Simulation summary

- lithium calcium silver phosphide Li2CaAg2P2 (R-3m, No. 166): HSE06 (remark: doubtful: it includes the strain energy of another functional's geometry) formation energy -0.67 eV/atom
- aluminum manganese nickel carbide AlMnNi2C (P4/mmm, No. 123): PET-OMat-S (machine-learned potential) (remark: without LO-TO splitting) highest zone-center phonon frequency 670 cm-1
- TlAlF6 (R-3): RPA@r²SCAN formation energy -2.82 eV/atom
- Cr3Mo3Si2 (R-3), +1% uniaxial strain along [1-100]: r2SCAN density of states within about 0.4 eV of the Fermi level 0.596 states/eV per atom, energy relative to the unstrained cell 1.355 meV/atom, uniaxial stress, positive in tension 3.384 GPa
- TiCu2Se2Te (Imm2, No. 44), +1.5% biaxial strain in the (001) plane: r²SCANh calculated band gap 1.08 eV
- CsHgInF6 (P312): PET-MAD-S 1.6 (machine-learned potential) shear modulus (Hill average) 7.32 GPa, Young's modulus (Hill average) 20.13 GPa, elastic constant C11 48.78 GPa, elastic constant C12 37.46 GPa, elastic constant C13 17.71 GPa, elastic constant C33 25.36 GPa
- Sc2STe2 (R-3m, No. 166): LDA density of states within about 0.2 eV of the Fermi level 0.132 states/eV per atom
- strontium molybdenum tungsten sulfide SrMoWS6 (C2, No. 5): PBEsol+DMFT largest lasting moment of a d shell in the paramagnet 0.047 μB, largest instantaneous moment of a d shell 1.708 μB
- Al2NP (R3m, No. 160), +0.8% biaxial strain in the (10-10) plane: r²SCAN+D3(BJ) lattice constant c 17.44 Å, density 2.746 g/cm³, mean distance to the nearest neighbour 2.023 Å, shortest distance from N to its first shell of neighbours 1.900 Å, longest distance from N to its first shell of neighbours 2.068 Å, strain normal to the (10-10) plane -0.517 %
- Mn2Co3PtNi2 (Pmm2): PBEsol formation energy -0.03 eV/atom
- tin zirconium oxide Sn3ZrO (Pm-3m, No. 221): r2SCAN formation energy -0.35 eV/atom
- GeSe (P63/mmc, No. 194), at 2 GPa: LDA density of states within about 0.2 eV of the Fermi level 0.162 states/eV per atom, mean Fermi velocity 6.622 10⁵ m/s